Simulation summary

Compound & Space group & Case & Method & Remark & Result \\
\hline
SrMg2Au (110) & Cmcm & thickness t = 12.3 Å & BEEF-vdW & doubtful: it includes the strain energy of another functional's geometry & surface energy γ 0.77 J m⁻² \\
Pd3Al & Pm-3m & - & PBEsol & - & ν_H 0.356; polycrystalline P-wave velocity 5.201 km s⁻¹; isotropic aggregate V_S 2.461 km s⁻¹; Θ_D (elastic) 340.0 K \\
3R β-CuCNS & R3m & Br substituting for S, 1 in 8 & PET-MAD-S 1.6 (machine-learned potential) & - & ΔE_sub 1.77 eV \\
Fe2Pt5Ni3 & C2/m & - & PET-OMat-S (machine-learned potential) & - & Θ_D (elastic) 362.6 K \\